DFT results

We ran HSE06 hybrid DFT on the Si3≡C• center with its central C replaced by B near the polar-face 4H-SiC/SiO2 interface (depth 1.0 Å in the 4H-SiC, SiO2 on C-face (000-1), interface 2) (remark: one site in one model; this method missed its lab check) and found that its isotropic B-11 hyperfine coupling of the atom with the most spin (charge state +1) is 7.0 MHz.

We ran HSE06 hybrid DFT on B≡Ge3 in place of •Ge≡Ge3 near the (001) Ge/HfO2 interface (0.6 Å inside the Ge from interface 2, where its bottom (001) surface meets HfO2) (remark: one site in one model; this method missed its lab check) and found that its isotropic B-11 hyperfine coupling of the atom with the most spin (charge state -1) is 127.0 MHz.